First-principles data

| compound | case | functional | remark | result |
|---|---|---|---|---|
| bare Ru(0001) surface | reaction CoCp(CO)2 → CoCp(CO)2* (between the inhibitors; CoCp(CO)2 = dicarbonyl(cyclopentadienyl)cobalt) at a full inhibitor layer of bis(dimethylamino)dimethylsilane (bound by SiMe2(NMe2)2 → SiC6H17N2* + ½ H2; 1.9 per nm²), simulation cell cross-section 1.57 nm² | rev-vdW-DF2//r2SCAN+rVV10 | not checked against measurements; the inhibitors move aside, over an unknown barrier | reaction energy (from the separated reactants to the adsorbed products) -1.50 eV |
| Al(CH3CH(CH3)O)I* → Al(CH3CH(CH3)O)* + I* on Al-terminated Al3Ti(110) | - | RPBE//rev-vdW-DF2 | this method puts whole depositions too far uphill | reaction energy (each species adsorbed separately) 0.53 eV |
| α-cristobalite SiO2(101) surface with a single-silanol density of 4.9 nm⁻² | reaction O-H* + O-Hf(NEtMe)3* → (O)2Hf(NEtMe)2* + HNEtMe (later ligand exchange; following O-H* + Hf(NEtMe)4 → O-Hf(NEtMe)3* + HNEtMe; the grafted Hf is bonded to one O and one OH of the surface), periodic surface cell, 1.63 nm² | rev-vdW-DF2//r2SCAN+rVV10 | not checked against measurements | reaction energy (to the separated products) -0.15 eV; reaction energy (to the separated products, at the best site found) -0.35 eV; reaction energy (to the adsorbed products, before desorption) -0.36 eV; desorption energy of the gaseous product 0.21 eV |
| the reaction cyclo[CCH(O)CH2CH2CCHCH2CH]* → cyclo[CCH(O)CH2CH2CCHCHCH]* + H* on Rh(111) | - | r2SCAN+rVV10//rev-vdW-DF2 | not checked against measurements; the slab's lower magnetic state isn't used | reaction energy (each species adsorbed separately) -0.76 eV |
| bond scission of adsorbed CH2CHC(O)CCHC that gives CHCHC(O)CCHC* and H* on molybdenum (110) | - | r2SCAN+rVV10//rev-vdW-DF2 | not checked against measurements | reaction energy (each species adsorbed separately) -0.62 eV |
| a-HfO2 slab with 6.7 surface OH per nm² | reaction O-H* + Ru(tmm)(CO)3 → O-Ru(CO)3(tmm·H)* (Ru(tmm)(CO)3 = tricarbonyl(trimethylenemethane)ruthenium) at a full inhibitor layer of butylphosphonic acid (bound by BuPO3H2 + OH* → PC4H10O3* + H2O; 3.3 per nm²), simulation cell cross-section 1.19 nm² | optB88-vdW//r2SCAN+rVV10 | not checked against measurements; one patch of a glass that a learned potential made | reaction energy (from the separated reactants to the adsorbed products) 0.40 eV |
| amorphous Si3N4 surface with 4.3 NH2 nm⁻² and 4.3 NH nm⁻² | reaction N-H* + SiH3(NiPr2) → N-SiH3* + HNiPr2 (SiH3(NiPr2) = (diisopropylamino)silane), simulation cell cross-section 1.16 nm² | optB88-vdW//r2SCAN+rVV10 | not checked against measurements; its edge-sharing tetrahedra may be unusually reactive; one patch of a glass that a learned potential made; the slab has a lower form | reaction energy (from the separated reactants to the adsorbed products) -1.05 eV; reaction energy (from the separated reactants to the separated products) -0.51 eV; desorption energy of the gaseous product 0.54 eV |
| bare Pt(111) surface | reaction Hf(MeCp)2Me2 → Hf(MeCp)2Me* + Me* (Hf(MeCp)2Me2 = dimethylbis(methylcyclopentadienyl)hafnium), simulation cell cross-section 1.07 nm² | r2SCAN+rVV10 | not checked against measurements; its electronic state is in doubt | reaction energy (from the separated reactants to the adsorbed products) -3.32 eV |